phonons at Γ and the response to a field (r²SCAN+rVV10) run on ordered Mg0.75Cd0.25Te in P-43m finished: AMSET input static dielectric constant ε0 = 7.9, effective POP energy = 28 meV